Computed values

Task: estimate the r²SCAN result for Ag1 Li2 Se4 V1 in I-4.
Answer: E above hull 43 meV/atom, cohesive energy E_c 3.45 eV per atom and volumetric mass density 4.16 g/cm3

Q: What does r²SCAN give for Cr1 V1 Zn4 in F-43m?
A: The σ_abs/V for a small spherical nanoparticle in water at λ = 400–700 nm is 7.7 μm²/μm³ and the σ_abs/V for a small spherical nanoparticle in water at λ = 700–1350 nm is 2.3 μm²/μm³.

Q: What does r²SCAN give for La2 Mg5 Sc1 in I4/mmm?
A: The ρλ along the worst axis is 25.7 ×10⁻¹⁶ Ω m² and the spin polarisation of the current is -9 %.

Q: What does r²SCAN give for Au4 Ca1 Si1 in Cmcm?
A: The average Bader volume per Ca atom is 13.0 Å3, the average Bader volume per Au atom is 22.3 Å3 and the average Bader volume per Si atom is 12.6 Å3.

Q: What does r²SCAN give for Ir1 O4 Rh1 in Cmmm?
A: The interband part of Im ε(ω) at a photon energy of 3 eV is 8.1 and the interband part of Im ε(ω) at a photon energy of 5 eV is 4.0.

Q: What does r2SCAN+rVV10 give for Cs3 Na1 Np3 S8 in R-3m?
A: The absolute value of eQV_zz/h at the sodium nucleus is 1.09 MHz and the frequency of the uppermost Na NQR line is 0.547 MHz.

Q: What does r²SCAN give for Sc2 Si2 Zr1 in P4/mbm?
A: The nearest-neighbour spacing d(Si–Si) is 2.48 Å, the shortest Sc–Si bond length is 2.78 Å and the shortest Zr–Si bond length is 2.82 Å.

Task: estimate the r2SCAN+rVV10 result for Ag1 Ba1 S3 Y1 in P2_1/m.
Answer: shortest Ag–S bond length 2.52 Å, shortest Y–S bond length 2.74 Å and shortest Ba–S bond length 3.16 Å

Task: estimate the r2SCAN+rVV10 result for Ag1 Cd2 Cl6 K1 in C2/c.
Answer: EFG V_zz (K) -1.51 ×10²¹ V/m², electric field gradient asymmetry η at the potassium nucleus 0.20, absolute value of eQV_zz/h at the potassium nucleus 2.21 MHz, frequency of the uppermost K NQR line 1.11 MHz, EFG V_zz (Ag) -10.8 ×10²¹ V/m² and electric field gradient asymmetry η at the silver nucleus 0.24

Q: What does r²SCAN give for tetragonal Heusler Pt2MnGa?
A: The magnetic moment per atom is 1.09 μB/atom.

Q: What does r²SCAN give for Cu5 Hf1 Pt6 in Cmmm?
A: The enthalpy of formation is -0.47 eV per atom.

Q: What does r2SCAN+rVV10 shifted to the HSE06 gap give for C10H14Cl2N8O3 in P-1?
A: The refractive index at 589 nm for light polarized at 41° to a is 1.48, the principal refractive index at 589 nm (axis inclined 35° to c) is 1.82 and the principal refractive index at 589 nm (48° from b) is 1.92.

Q: What does r2SCAN shifted to the HSE06 gap give for Li2ZnSnO4 in Pc?
A: The index of refraction at 589 nm for light polarized perpendicular to the ab-plane is 1.84, the refractive index n along [010] at λ = 589 nm is 1.87 and the real part of the refractive index for E ∥ a at 589 nm is 1.87.

Q: What does r²SCAN give for Er1 Pt2 Sn1 in P6_3/mmc?
A: The electronic DOS at the Fermi energy is 0.42 per eV per atom.

Q: What does r²SCAN give for Cu1 Ir1 Zn2 in Cmmm?
A: The volume per atom is 13.1 A^3/atom.

Task: estimate the r²SCAN result for Ca2 Cu4 Ga3 Ge1 in P-4m2 (remark: metallic, and in good metals electrons carry most of the heat).
Answer: bulk modulus divided by modulus of rigidity 2.86, compressional wave velocity 4.47 km s⁻¹, shear-wave speed c_s 2.19 km s⁻¹, average sound speed v_avg 2.46 km s⁻¹, Debye temperature θ_D 282 K and minimum lattice contribution to the thermal conductivity 0.73 W/(m·K)